Calculated properties

We ran r²SCAN on Pd5S2 in P-1, No. 2 and found that its density of states within about 0.4 eV of the Fermi level is 0.561 states/eV per atom.
We ran MACE-MPA-0 (machine-learned potential) on Au substituting for Cd in Y2CdGe2 in P4/mbm (1 in 6) (remark: doubtful: this method may have relaxed the cell to another structure than the given one) and found that its substitution energy is -0.37 eV.
When germanium replacing arsenic in a sheet of AsP (with 12.5% germanium) is calculated with r²SCAN, the electron affinity is 4.83 eV.
We ran r²SCAN on indium replacing aluminum (5-fold site) in Al3LaSi in I4mm, No. 107 (on 1 of 15 sublattice sites) and found that its density of states within about 0.4 eV of the Fermi level is 0.420 states/eV per atom.